First-principles data

Calculations on 4H-SiC (P63mc) with Se on 2.78% of the Si sites (1.3×10²¹ cm⁻³) (periodic array of neutral dopants, site beside 4 C (quasi-cubic), at the undoped r2SCAN lattice, site symmetry 3m, no spin-orbit coupling) with TASK on r2SCAN geometries (remark: not checked against measurements; another form is close in energy, and other methods may prefer it) yield a ⟨E⟩ of the Se p level in the conduction band w.r.t. the valence band top of 3.53 eV, a bottom of the Se p level in the conduction band (above the valence band edge) of 3.10 eV, an E_top of the Se p conduction-band level, E − E_VBM of 3.95 eV, an occupation of the Se p level in the conduction band of 0.0 % and a share on Se of the Se p level in the conduction band of 29 %.